First-principles data

zinc telluride (ZnTe), Si-for-Zn substitution (SiZn), neutral, Si relaxed off-center, resembling a vacancy-interstitial pair / HSE / interatomic distance from Si to each of its 3 nearest Te among the neighbours of Si and of its original site: 2.67 angstrom / Si–Te stretching force constant for the 3 nearest Te atoms among the neighbors of Si and of its initial site: 3.9 eV/Å² / interatomic distance from Si to each of its 3 nearest Zn among the neighbours of Si and of its original site: 3.12 angstrom / Si–Zn stretching force constant for the 3 nearest Zn atoms among the neighbors of Si and of its initial site: 0.8 eV/Å² / Si–Te distance (4th nearest Te among the neighbors of Si and of its original site): 4.27 angstrom / k_stretch(Si–Te) for the 4th closest Te to Si among those adjacent to it or to its initial site: 0.1 eV/Å²
titanium monosilicide (TiSi) in Pnma, interstitial Br (Br_i), preferred site, Br from HBr with H2 evolution / r2SCAN+rVV10 on rescaled r2SCAN geometries (remark: not checked against measurements; the lowest interstitial has a host atom off its site, which may take a high barrier to reach; in the undisturbed crystal it would dissolve less, bind to vacancies more strongly and perhaps move faster; the small cell strains the interstitial, raising its energy) / E_sol (no ZPE): 6.91 eV / ΔE_sol (with r2SCAN ZPE correction): 6.93 eV
baddeleyite-type hafnia, complex formed by a C-for-O substitution and a Ti-for-Hf substitution (CO–TiHf), charge -1, spin 1/2, on the O site with 4 Hf at a mean 2.20 Å, about C1 symmetry, nucleus: O with 3 Hf at 2.11 to 2.18 Å and 1 Ti at 2.31 Å, 2.55 Å from the atom with the most spin / r2SCAN on HSE06 geometries (remark: this charge is never the stable one) / quadrupolar coupling constant χ of oxygen-17: -1.21 MHz / spin-up minus spin-down electron count in the atom's Voronoi cell: 0.064 electrons
otherwise H-covered InN(0001), reaction GaCH3(g) + NH2* → NH(GaH(CH3))* (insertion in a surface bond) at a surface In atom, H on three top atoms in four, a neighbouring In bears H, 1.30 nm² cell / HSE06-D3(BJ)//r2SCAN+rVV10 (remark: not checked against measurements; the surface rearranged as it relaxed) / E(product) − E(separated reactants): -1.77 eV
transition state 2 for oxidative attack of aqueous H2O2 on the In-As bond of the InAs model cluster In(OH)2(H2O)-AsH2, 1 further explicit water, etchant at 1 mol/L, multistep oxidation; at this point: In-O forms / B3LYP-D4/C-PCM / length of the In–As bond to the leaving group: 2.686 angstrom / imaginary frequency magnitude: 78 cm^-1 / forming In–O bond distance: 3.173 angstrom / angle of the bond being formed to the leaving-group bond: 71 degrees
InGaZnO4 in the amorphous state, Ga atom (bonded to 4 O; to 5 O without the defect; 2.60 Å from the defect) at an O vacancy with one H 2.3 Å away (charge -1; as H on metal; the missing O was bonded to 1 In and 2 Ga; the metals nearest to the vacant site are Ga at 1.5 Å, Zn at 1.6 Å, Zn at 2.3 Å, Ga at 2.5 Å and Ga at 3.0 Å) / HSE06 on r2SCAN geometries (remark: such values missed their lab check; a learned potential made the glass; metals trap two of the electrons, and in HSE06 such forms are almost never as stable as charge +1) / C_Q (e²qQ/h) of ⁷¹Ga: 30.0 MHz
a-InZnO (In:Zn = 1:2), O atom (of a hydroxyl; neighbours Zn at 2.05 Å (which has 4 O), Zn at 2.12 Å (4 O), In at 2.25 Å (6 O); H at 0.971 Å; 0.97 Å from the defect) at interstitial H (charge +1; as a hydroxyl; nearest metals Zn at 2.4 Å, Zn at 2.5 Å, In at 2.7 Å, In at 2.7 Å and Zn at 3.0 Å) / r2SCAN ΔSCF (remark: a learned potential made the glass; without the cell's charged background, about 0.2 eV higher per unit of positive charge) / EB(O 1s) − ⟨EB(O 1s, defect-free film)⟩: 2.06 eV
gas-phase protolysis MgCp2 + HCl → MgCpCl + CpH / ωB97X-D3(BJ) / Mg–C bond distance (reacting bond, first reactant): 2.32 angstrom / Mayer's bond order for the reacting magnesium-carbon bond in the first-listed reactant: 1.33 / Mg Hirshfeld charge (first reactant): 0.49 e / length of the hydrogen–chlorine bond that reacts in the second reactant: 1.28 angstrom / H–Cl Mayer bond order in the second reactant (reacting bond): 0.99
O-vacancy defect near the SiO2/Si0.25Ge0.75(001) interface, Si0.25Ge0.75 strain-free, distance to interface 1 = 0.0 Å, in a-SiO2, Si coordination number 2 / HSE (remark: one site in one model; one charge is only metastable; this method missed its lab check) / 0/-1 CTL relative to the Si0.25Ge0.75 VBM: 3.31 eV / trap level (0/-1) below EC of Si0.25Ge0.75: -2.48 eV / thermodynamic transition level ε(0/-1) relative to the valence band maximum of amorphous SiO2: 7.66 eV / conduction band minimum of amorphous SiO2 minus the (0/-1) charge transition level: -0.19 eV / 0/-2 CTL relative to the Si0.25Ge0.75 VBM: 2.20 eV / trap level (0/-2) below EC of Si0.25Ge0.75: -1.37 eV
interstitial Zn in amorphous Y2O3, EF − E_VBM = Eg/2 / r2SCAN+rVV10 on r2SCAN geometries (remark: not checked against measurements; a learned potential made the glass) / lowest-energy charge state: 2 e
aluminum (Al) in Fm-3m, complex formed by interstitial O and an Al vacancy (O_i–V_Al) / RPBE (remark: not checked against measurements) / relative formation energy of O (most stable site = 0): 0.47 eV
o-Hf0.5Zr0.5O2 layer with TiN(111) contacts on both sides and a surplus of 5.6 O atoms per nm², added O atom (bonded to 2 Ti at 2.01 to 2.20 Å and 2 Zr at 2.18 to 2.28 Å; 1.5 Å into the orthorhombic Hf0.5Zr0.5O2 from the electrode's outer plane that the polarization points away from) at interstitial O (1.5 Å into the orthorhombic Hf0.5Zr0.5O2 from the electrode's outer plane that the polarization points away from) in a stack / r2SCAN ΔSCF (remark: atoms' shifts narrowly missed their lab check; one small model of the interface; the oxide has a head-to-head domain wall; includes a wider rearrangement of the stack; atoms move off their sites; the oxide's binding energies are probably too high) / O 1s CEBE (zero at EF, scale calibrated to one measured line): 530.52 eV
fluorite cerium dioxide, vacancy on the O sublattice (VO), total magnetic moment 0 μB for q = +2 and 1 μB for q = +1 / HISS / ΔQ (+2/+1): 1.47 amu^½ Å / largest atom displacement on changing charge state, +2/+1: 0.13 angstrom
one adsorbed Ir atom on an Ag(110) substrate / RPBE (remark: the same calculation in r2SCAN+rVV10 missed its lab check on metal adatoms; the adatom is metastable, as it's lower once it enters or rearranges the surface; functionals disagree on its spin) / energy change on adsorbing an isolated atom on the surface (negative if bound): -3.620 eV
pentakis(dimethylamino)tantalum on bare platinum (111), molecular adsorption, coverage 0.94 nm⁻² / r2SCAN+rVV10 in VASP (remark: this method missed its lab check; partly dissociated, with a bond stretched by over 18%) / adsorption energy E_ads (negative = exothermic): -2.24 eV
adsorbate-free (100) surface of Si0.5Ge0.5 with p(2×2)-ordered tilted dimers, Cl atom (in Cl5Si2; bonded to Si; Cl-Si 2.10 Å) of reacted Si2Cl6 (split into Cl5Si2 (on Ge) and Cl (on Si)), surface coverage 0.82 nm⁻² / r2SCAN ΔSCF on r2SCAN+rVV10 geometries (remark: its lab check passed, but had no case like this; one random arrangement of the alloy; other products may be lower) / BE(Cl 2p3/2) relative to E_vac of the surface prior to adsorption (single-line experimental calibration): 205.22 eV
a-InGaO (In:Ga = 1:5), O atom (bonded to 1 In and 2 Ga; 3.75 Å from the defect) at interstitial H (charge +1; as a hydroxyl; nearest metals Ga at 2.3 Å, Ga at 2.5 Å, Ga at 2.5 Å, Ga at 2.7 Å and Ga at 3.2 Å) / LAK on r2SCAN geometries (remark: such values missed their lab check; a learned potential made the glass) / C_Q(¹⁷O): 5.25 MHz
bilayer of GaSe-type GaInTe2 (Te-Ga-In-Te from the bottom) in AbbA CaaC stacking, bottom-up stacking notation, uppercase anions / LDA (remark: not checked against measurements) / sliding energy measured from the AbbA BccB registry: 7.45 meV per unit cell / interlayer distance between facing atomic planes: 3.195 angstrom / Δφ (electrostatic potential in vacuum, above minus below): -162.8 mV / rigid-layer shear (C) mode frequency: 13.2 cm^-1 / layer-breathing phonon frequency with the layers treated as rigid: 21.9 cm^-1
the aqueous cleavage of the Sc-O bond of ScCl2(H2O)-OSc(OH)2(H2O) (a cluster model of Sc2O3) by HF, 3 further explicit waters, etchant at 1 mol/L, a path on which the metal first binds the new group / LC-ωPBE-D3(BJ)/SMD//B3LYP-D4 (remark: this method missed its lab check; the change with temperature is unreliable; the metal has fewer neighbors than in many solids, so may react far more easily than its film; the metal may hold too few waters; ωB97M-V's barriers on metals are below measured ones; forms with a further bridge, which can be much lower, were left out) / log10(k_Eyring/s⁻¹) per bond at 80 °C with 1 mol/L etchant: 4.5
gallium nitride (GaN), complex formed by a Li-for-Ga substitution and a Zn-for-Ga substitution (LiGa–ZnGa), total magnetic moment 1 μB for q = -2 and 0 μB for q = -3 / DD-r2SCAN (remark: the pair isn't bound at some charges; such values missed their lab check) / 0 K emission peak width (FWHM) for capture of a CBM electron by the -2 charge state: 0.46 eV / emission linewidth at 0 K for hole capture by the -3 charge state: 0.40 eV
reaction 1/2 [ScBr3]2(g) + 15/2 SiH2I2(g) → ScSi(s) + 5 SiHI3(g) + 3/2 SiBr2(g) + 5 H2(g) / optB88-vdW//rev-vdW-DF2 (remark: this method missed its lab check, putting depositions too far uphill) / ΔE_rxn (electronic): 3.26 eV / Gibbs free energy change at 200 °C for gaseous reactants and products each at 1 bar: 1.38 eV / Gibbs free energy change at 300 °C for gaseous reactants and products each at 1 bar: 1.03 eV / Gibbs free energy change at 400 °C for gaseous reactants and products each at 1 bar: 0.67 eV
Br-substituted 2H-MoTe2 (P63/mmc, 1% of Te replaced, N_Br = 2.6×10²⁰ cm⁻³), bulk layered material, dopants in the neutral charge state, periodically repeated, pristine-host r2SCAN+rVV10 cell, Cs (m) point symmetry at the dopant site, without SOC / r2SCAN on r2SCAN+rVV10 geometries (remark: not checked against measurements; another form is close in energy, and other methods may prefer it) / change in energy on doping of the lowest component of the split majority-spin conduction band edge: -0.011 eV / lowest majority-spin CBM sublevel spectral weight: 82 % / doping-induced shift of the second-lowest majority-spin CBM sublevel: 0.084 eV / SW of the second-lowest conduction-band-edge sublevel, majority spin: 10 %
zinc-blende GaSb in F-43m, Be on Ga's site next to Te on Sb's site, charge 0, C3v symmetry, local vibrational mode: the highest of 2, 2-fold degenerate / RPBE at r2SCAN's lattice / harmonic vibrational frequency (64-site supercell, single k-point): 469 cm^-1
RhCl3 adsorbed on Rh(111) precovered with 9.9 CO per nm², 1.01 nm² cell / rev-vdW-DF2 / shortest adsorbate-surface Rh-Rh bond length: 2.62 angstrom / minimum bond length from adsorbed-species chlorine to surface rhodium: 2.40 angstrom / longest intra-adsorbate Rh-Cl bond length: 2.29 angstrom